Compound  Space group  System  Theory  Volume per atom [Å³ per atom]
monoclinic Ba4RhP  C2/m  -1.6% (001) biaxial strain  DFT (PBEsol)  44.2
YLu2Cu3  P4/mmm  -  DFT (PBEsol)  19.1